Ge$_{3}$V (Pm$\bar{3}$n) by PBEsol (remark: doubtful) -> degree of spin polarisation around E$_{F}$ -40.16 %
B$_{4}$Co$_{3}$Fe$_{5}$ (Cm), -0.8% biaxial strain in the (010) plane by MACE-MPA-0 (machine-learned potential) -> mean atomic volume 9 Å3/atom
GeMg$_{2}$O$_{6}$Si (Cm) by PBEsol -> mean atomic volume 10 Å3/atom
Ca$_{2}$Hf$_{3}$O$_{9}$Pb (P4/mmm) by MACE-MPA-0 (machine-learned potential) (remark: without LO-TO splitting) -> maximum zone-center phonon frequency (no LO-TO splitting) 850 cm-1
O$_{6}$Pb$_{2}$SnTi (Fm$\bar{3}$m) by PBEsol+U (remark: doubtful) -> hole conductivity effective mass (directional harmonic mean) 1.548 m_0
O$_{9}$Pb$_{3}$Ti$_{2}$Zr (Pm), +3% biaxial strain in the (010) plane by PBEsol -> calculated energy band gap 2.1 eV
GaAl4Sb5 (R3m), +0.75% biaxial strain in the (0001) plane by PBE -> average electron effective mass 0.05 m_0
CoHfPt$_{6}$ (P4/mmm) by r2SCAN -> net magnetic moment μ 0.0 μB per atom